Task: estimate the PBEsol result for CCo₃Ta₈ in P422, no. 89.
Answer: lowest optical phonon at the zone centre (negative if imaginary) -198.6 cm⁻¹

Task: estimate the PET-OMat-S (machine-learned potential) result for AsAuC₂Mo₄ in P6̄m2, no. 187.
Answer: lowest optical phonon at the zone centre (negative if imaginary) 63.85 cm⁻¹

Q: What does PET-OMAD-S (machine-learned potential) give for CSnSr in P4/nmm, no. 129?
A: The lowest optical phonon at the zone centre (negative if imaginary) is 81.27 cm⁻¹.

Task: estimate the PBEsol result for Hg6STe5 in C222.
Answer: lowest optical phonon at the zone centre (negative if imaginary) 17.47 cm⁻¹, mean lattice thermal conductivity at 300 K 0.606 W/(m K) and mean lattice thermal conductivity at 300 K with a single isotope of each element 0.607 W/(m K)

Q: What does r²SCAN+D3(BJ) give for In₆S₂Se₂Te₅ in C2/m, no. 12 (constrained to the Sb₆S₂Se₂Te₅ lattice)?
A: The lowest optical phonon at the zone centre (negative if imaginary) is -83.74 cm⁻¹.

Task: estimate the Stillinger-Weber (force field) result for Cd₄S₂Se₃Zn in R3m, no. 160 (+2% (0001) biaxial strain, out-of-plane dimension fixed).
Answer: lowest optical phonon at the zone centre (negative if imaginary) 43.27 cm⁻¹

Task: estimate the PBEsol result for Mg₂Ta₂Ti in I4/mmm, no. 139.
Answer: lowest optical phonon at the zone centre (negative if imaginary) 49.23 cm⁻¹

Q: What does MACE-MPA-0 (machine-learned potential) give for Ba₂CuO₃ in Immm, no. 71 ((001) biaxial strain, ε = +1.5%)?
A: The lowest optical phonon at the zone centre (negative if imaginary) is 81.77 cm⁻¹.

Q: What does PBEsol give for MoO₈V₂ in Cmm2, no. 35 ((001) biaxial strain, ε = -2%)?
A: The lowest optical phonon at the zone centre (negative if imaginary) is -112.0 cm⁻¹, the mean electronic relative permittivity is 5.801 and the long-wavelength refractive index (mean over directions) is 2.409.

Task: estimate the rVV10 result for ReSSe in P3̄m1, no. 164.
Answer: lowest optical phonon at the zone centre (negative if imaginary) 15.64 cm⁻¹

Task: estimate the EAM (force field) result for AgCo₃Ni₂ in P4/mmm, no. 123 (remark: doubtful: it relaxed to a cell whose proportions differ from the given one's by over 8%).
Answer: lowest optical phonon at the zone centre (negative if imaginary) 83.59 cm⁻¹

Task: estimate the r2SCAN result for MnPSe in Pmn2₁, no. 31.
Answer: lowest optical phonon at the zone centre (negative if imaginary) 159.3 cm⁻¹

Q: What does r2SCAN give for Ba₃CaO₉Ta₂ in P3̄m1, no. 164 (+3% [11̄00]/[112̄0] shear strain)?
A: The lowest optical phonon at the zone centre (negative if imaginary) is 54.62 cm⁻¹, the mean electronic relative permittivity is 4.211 and the long-wavelength refractive index (mean over directions) is 2.052.

Q: What does BEEF-vdW give for Na3LiTe2 in P-4m2 (remark: doubtful: the result may have an error that comes from the set-up or the analysis)?
A: The lowest optical phonon at the zone centre (negative if imaginary) is 55.62 cm⁻¹.

Task: estimate the PBEsol result for KSc2FeO6 in R-3 (on the lattice of KLa2FeO6).
Answer: lowest optical phonon at the zone centre (negative if imaginary) 47.00 cm⁻¹

Task: estimate the HSE06 result for Ir₂Ni in P3̄m1, no. 164 (under uniaxial strain of -2% in the [112̄0] direction).
Answer: lowest optical phonon at the zone centre (negative if imaginary) 92.78 cm⁻¹

Q: What does r2SCAN give for S₇TaY₃ in Cmcm, no. 63?
A: The lowest optical phonon at the zone centre (negative if imaginary) is -103.5 cm⁻¹.

Task: estimate the r2SCAN result for Sn5S2Se3 in I4/mmm (on the lattice of Pb5S2Se3).
Answer: lowest optical phonon at the zone centre (negative if imaginary) -112.7 cm⁻¹

Q: What does r2SCAN give for Be₃CdTe₆Zn₂ in P3m1, no. 156?
A: The lowest optical phonon at the zone centre (negative if imaginary) is 25.68 cm⁻¹, the mean lattice thermal conductivity at 300 K is 7.659 W/(m K), the lattice thermal conductivity across the c axis at 300 K is 9.600 W/(m K) and the mean lattice thermal conductivity at 300 K with a single isotope of each element is 8.083 W/(m K).

Task: estimate the PBEsol result for SrCaHf2N4 in P4mm (+1.6% biaxial strain in the (001) plane).
Answer: lowest optical phonon at the zone centre (negative if imaginary) -90.40 cm⁻¹, mean electronic relative permittivity 6.886 and long-wavelength refractive index (mean over directions) 2.624

Q: What does PBEsol give for PTa in I4₁md, no. 109?
A: The lowest optical phonon at the zone centre (negative if imaginary) is 144.5 cm⁻¹.

Task: estimate the r2SCAN result for rock salt AsIn (under uniaxial strain of -4.5% in the [110] direction).
Answer: lowest optical phonon at the zone centre (negative if imaginary) 105.4 cm⁻¹

Task: estimate the r2SCAN result for AgMnO₂ in C2/m, no. 12 ((100) biaxial strain, ε = -2%) (remark: not the ground state).
Answer: lowest optical phonon at the zone centre (negative if imaginary) 74.84 cm⁻¹

Task: estimate the SevenNet-l3i5 (machine-learned potential) result for Pt₃Sc₂Ti in Immm, no. 71.
Answer: lowest optical phonon at the zone centre (negative if imaginary) 36.91 cm⁻¹